First-principles data

Task: estimate the r2SCAN result for Rh<sub>5</sub>In<sub>6</sub> in Immm.
Answer: Rh 4d PDOS per atom integrated over occupied states 8.5, occupied Rh 4d band center relative to the Fermi level -2.46 eV, In 5s PDOS per atom integrated over occupied states 1.0, occupied In 5s band center relative to the Fermi level -6.70 eV, In 5p PDOS per atom integrated over occupied states 2.0 and occupied In 5p band center relative to the Fermi level -3.93 eV

Q: What does r2SCAN give for Tb3Co2Ge3 in Cmcm?
A: The Tb 5d PDOS per atom integrated over occupied states is 2.2, the occupied Tb 5d band center relative to the Fermi level is -2.35 eV, the Co 3d PDOS per atom integrated over occupied states is 7.8, the occupied Co 3d band center relative to the Fermi level is -1.92 eV, the Ge 4s PDOS per atom integrated over occupied states is 1.4 and the occupied Ge 4s band center relative to the Fermi level is -8.82 eV.

Task: estimate the r2SCAN result for ScIn(AsO<sub>4</sub>)<sub>2</sub> in I-4m2.
Answer: As 4s PDOS per atom integrated over occupied states 0.5, occupied As 4s band center relative to the valence band maximum -8.17 eV, As 4p PDOS per atom integrated over occupied states 1.2, occupied As 4p band center relative to the valence band maximum -4.44 eV, O 2p PDOS per atom integrated over occupied states 4.9 and occupied O 2p band center relative to the valence band maximum -2.14 eV

Q: What does r2SCAN give for Ca<sub>2</sub>Ni<sub>3</sub>AlAs<sub>4</sub> in P-4m2?
A: The Ni 3d PDOS per atom integrated over occupied states is 8.9, the occupied Ni 3d band center relative to the Fermi level is -2.10 eV, the Al 3p PDOS per atom integrated over occupied states is 2.1, the As 4s PDOS per atom integrated over occupied states is 1.7, the occupied As 4s band center relative to the Fermi level is -11.94 eV and the As 4p PDOS per atom integrated over occupied states is 4.0.

Task: estimate the r2SCAN result for YCoIn<sub>2</sub> in Cmcm.
Answer: Y 4d PDOS per atom integrated over occupied states 2.1, occupied Y 4d band center relative to the Fermi level -2.05 eV, Co 3d PDOS per atom integrated over occupied states 7.8, occupied Co 3d band center relative to the Fermi level -2.00 eV, In 5s PDOS per atom integrated over occupied states 1.1 and occupied In 5s band center relative to the Fermi level -5.91 eV

Q: What does r2SCAN give for Sc3CoIr2 in Cmmm?
A: The Sc 3d PDOS per atom integrated over occupied states is 1.9, the occupied Sc 3d band center relative to the Fermi level is -2.44 eV, the Co 3d PDOS per atom integrated over occupied states is 7.9, the occupied Co 3d band center relative to the Fermi level is -1.74 eV, the Ir 5d PDOS per atom integrated over occupied states is 8.1 and the occupied Ir 5d band center relative to the Fermi level is -2.95 eV.

Q: What does r2SCAN give for Ba<sub>2</sub>Au<sub>6</sub>ZnBi in C2/m?
A: The Ba 5p PDOS per atom integrated over occupied states is 6.0, the occupied Ba 5p band center relative to the Fermi level is -13.99 eV, the Au 5d PDOS per atom integrated over occupied states is 9.8, the occupied Au 5d band center relative to the Fermi level is -4.49 eV, the Zn 3d PDOS per atom integrated over occupied states is 10 and the occupied Zn 3d band center relative to the Fermi level is -7.58 eV.

Task: estimate the r2SCAN result for ordered Mg<sub>1.5</sub>Zn<sub>0.5</sub>Ag in Cmmm.
Answer: Ag 4d PDOS per atom integrated over occupied states 9.9, occupied Ag 4d band center relative to the Fermi level -5.48 eV, Zn 3d PDOS per atom integrated over occupied states 10 and occupied Zn 3d band center relative to the Fermi level -7.68 eV

Q: What does r2SCAN give for Rb<sub>4</sub>KHg<sub>3</sub>F<sub>12</sub> in Im-3m?
A: The F 2p PDOS per atom integrated over occupied states is 5.7 and the occupied F 2p band center relative to the Fermi level is -2.74 eV.

Q: What does r2SCAN give for LaNb<sub>8</sub>O<sub>14</sub> in Pbam?
A: The La 5d PDOS per atom integrated over occupied states is 1.0, the occupied La 5d band center relative to the Fermi level is -6.32 eV, the La 4f PDOS per atom integrated over occupied states is 0.2, the occupied La 4f band center relative to the Fermi level is -4.58 eV, the Nb 4d PDOS per atom integrated over occupied states is 3.2 and the occupied Nb 4d band center relative to the Fermi level is -4.36 eV.

Task: estimate the r2SCAN result for SrRhAgP in P4/nmm.
Answer: Rh 4d PDOS per atom integrated over occupied states 8.3, occupied Rh 4d band center relative to the Fermi level -3.86 eV, Ag 4d PDOS per atom integrated over occupied states 9.9, occupied Ag 4d band center relative to the Fermi level -4.78 eV, P 3p PDOS per atom integrated over occupied states 3.9 and occupied P 3p band center relative to the Fermi level -4.50 eV

Q: What does r2SCAN give for CaAg in Cmcm?
A: The Ag 4d PDOS per atom integrated over occupied states is 9.9 and the occupied Ag 4d band center relative to the Fermi level is -5.13 eV.

Q: What does r2SCAN give for CaBiRh<sub>2</sub>O<sub>6</sub> in R3?
A: The Bi 6s PDOS per atom integrated over occupied states is 1.7, the occupied Bi 6s band center relative to the Fermi level is -9.01 eV, the Bi 6p PDOS per atom integrated over occupied states is 1.3, the occupied Bi 6p band center relative to the Fermi level is -4.76 eV, the Rh 4d PDOS per atom integrated over occupied states is 7.2 and the occupied Rh 4d band center relative to the Fermi level is -2.90 eV.

Task: estimate the r2SCAN result for CaIn<sub>3</sub>Sn<sub>2</sub> in Cmmm.
Answer: Sn 5p PDOS per atom integrated over occupied states 2.5 and occupied Sn 5p band center relative to the Fermi level -2.90 eV

Task: estimate the r2SCAN result for Sc<sub>2</sub>Pt<sub>2</sub>Ga in C2/c.
Answer: Ga 4p PDOS per atom integrated over occupied states 2.6 and occupied Ga 4p band center relative to the Fermi level -3.16 eV

Q: What does r2SCAN give for Ni<sub>6</sub>Zn<sub>2</sub>Al in P-62m?
A: The Ni 3d PDOS per atom integrated over occupied states is 9.0, the occupied Ni 3d band center relative to the Fermi level is -1.69 eV, the Zn 3d PDOS per atom integrated over occupied states is 10, the occupied Zn 3d band center relative to the Fermi level is -7.35 eV, the Al 3p PDOS per atom integrated over occupied states is 2.5 and the occupied Al 3p band center relative to the Fermi level is -4.36 eV.

Q: What does r²SCAN+U give for Ag<sub>2</sub>CrO<sub>2</sub>(PO<sub>4</sub>) in C2/m?
A: The O 2p PDOS per atom integrated over occupied states is 4.9 and the occupied O 2p band center relative to the valence band maximum is -4.15 eV.

Task: estimate the r2SCAN result for Ba<sub>2</sub>LaIrO<sub>6</sub> in Fm-3m.
Answer: Ir 5d PDOS per atom integrated over occupied states 6.2, occupied Ir 5d band center relative to the Fermi level -4.65 eV, O 2p PDOS per atom integrated over occupied states 4.9 and occupied O 2p band center relative to the Fermi level -3.50 eV

Task: estimate the r²SCAN+rVV10 result for Cd2SnS4 in I-4.
Answer: Cd 4d PDOS per atom integrated over occupied states 10, occupied Cd 4d band center relative to the valence band maximum -7.55 eV, Sn 5s PDOS per atom integrated over occupied states 1.2, occupied Sn 5s band center relative to the valence band maximum -8.19 eV, Sn 5p PDOS per atom integrated over occupied states 2.0 and S 3p PDOS per atom integrated over occupied states 4.9

Task: estimate the r²SCAN+rVV10 result for FrNaCl<sub>2</sub> in P4/nmm.
Answer: Cl 3p PDOS per atom integrated over occupied states 5.8 and occupied Cl 3p band center relative to the valence band maximum -0.59 eV

Q: What does r²SCAN+rVV10 give for La<sub>2</sub>MgN in Imma?
A: The La 5d PDOS per atom integrated over occupied states is 1.9, the occupied La 5d band center relative to the Fermi level is -1.80 eV, the La 4f PDOS per atom integrated over occupied states is 0.2, the occupied La 4f band center relative to the Fermi level is -2.16 eV, the N 2p PDOS per atom integrated over occupied states is 3.8 and the occupied N 2p band center relative to the Fermi level is -2.98 eV.

Q: What does r2SCAN give for BaIrPdGa<sub>2</sub> in P4/nmm?
A: The Ga 4s PDOS per atom integrated over occupied states is 1.3, the occupied Ga 4s band center relative to the Fermi level is -6.54 eV, the Ga 4p PDOS per atom integrated over occupied states is 2.1 and the occupied Ga 4p band center relative to the Fermi level is -3.10 eV.

Task: estimate the r2SCAN result for Y<sub>2</sub>NiPt<sub>4</sub>Al<sub>3</sub> in P-4m2.
Answer: Y 4d PDOS per atom integrated over occupied states 2.0, occupied Y 4d band center relative to the Fermi level -2.85 eV, Ni 3d PDOS per atom integrated over occupied states 8.9, occupied Ni 3d band center relative to the Fermi level -1.41 eV, Pt 5d PDOS per atom integrated over occupied states 9.0 and occupied Pt 5d band center relative to the Fermi level -4.04 eV

Task: estimate the r2SCAN result for Sr<sub>8</sub>AuIn<sub>2</sub> in C2/m.
Answer: Au 5d PDOS per atom integrated over occupied states 9.9, occupied Au 5d band center relative to the Fermi level -4.34 eV, In 5s PDOS per atom integrated over occupied states 1.7, occupied In 5s band center relative to the Fermi level -5.01 eV, In 5p PDOS per atom integrated over occupied states 3.8 and occupied In 5p band center relative to the Fermi level -0.88 eV

Task: estimate the r²SCAN+rVV10 result for C10H12N2O3S in P-1.
Answer: C 2p PDOS per atom integrated over occupied states 2.8, occupied C 2p band center relative to the valence band maximum -5.16 eV, H 1s PDOS per atom integrated over occupied states 0.6, occupied H 1s band center relative to the valence band maximum -5.87 eV, O 2p PDOS per atom integrated over occupied states 4.4 and occupied O 2p band center relative to the valence band maximum -3.79 eV

Q: What does r2SCAN give for ScMg<sub>3</sub>Pd<sub>4</sub> in P4/mmm?
A: The Sc 3d PDOS per atom integrated over occupied states is 1.8, the occupied Sc 3d band center relative to the Fermi level is -2.71 eV, the Pd 4d PDOS per atom integrated over occupied states is 9.5 and the occupied Pd 4d band center relative to the Fermi level is -3.41 eV.

Task: estimate the r2SCAN result for La<sub>6</sub>Ir<sub>3</sub>Ge in P2<sub>1</sub>/m.
Answer: Ge 4s PDOS per atom integrated over occupied states 1.4, occupied Ge 4s band center relative to the Fermi level -7.72 eV, Ge 4p PDOS per atom integrated over occupied states 3.0 and occupied Ge 4p band center relative to the Fermi level -1.42 eV

Task: estimate the r2SCAN result for CaMg<sub>2</sub>AsN in P4/mmm.
Answer: As 4s PDOS per atom integrated over occupied states 1.8, occupied As 4s band center relative to the valence band maximum -10.09 eV, As 4p PDOS per atom integrated over occupied states 4.9, occupied As 4p band center relative to the valence band maximum -1.91 eV, N 2p PDOS per atom integrated over occupied states 5.0 and occupied N 2p band center relative to the valence band maximum -2.75 eV

Q: What does r²SCAN+U+rVV10 give for C6H10BaNiO11 in #9?
A: The Ba 5p PDOS per atom integrated over occupied states is 6.0, the occupied Ba 5p band center relative to the valence band maximum is -10.34 eV, the Ni 3d PDOS per atom integrated over occupied states is 8.2, the occupied Ni 3d band center relative to the valence band maximum is -2.03 eV, the H 1s PDOS per atom integrated over occupied states is 0.5 and the occupied H 1s band center relative to the valence band maximum is -5.98 eV.

Task: estimate the r2SCAN result for Ca<sub>2</sub>Cu<sub>4</sub>AgGe<sub>3</sub> in P-4m2.
Answer: Ge 4p PDOS per atom integrated over occupied states 3.7 and occupied Ge 4p band center relative to the Fermi level -2.84 eV

Q: What does r²SCAN+rVV10 give for C<sub>10</sub>H<sub>8</sub>I<sub>2</sub>N<sub>2</sub>O<sub>2</sub>Pb in C2/c?
A: The I 5p PDOS per atom integrated over occupied states is 5.5 and the occupied I 5p band center relative to the valence band maximum is -0.84 eV.

Task: estimate the r²SCAN+rVV10 result for Mg2Cd2TeSe3 in C2.
Answer: Cd 4d PDOS per atom integrated over occupied states 10, occupied Cd 4d band center relative to the valence band maximum -7.68 eV, Te 5s PDOS per atom integrated over occupied states 1.9, occupied Te 5s band center relative to the valence band maximum -10.13 eV, Te 5p PDOS per atom integrated over occupied states 5.2 and occupied Te 5p band center relative to the valence band maximum -1.31 eV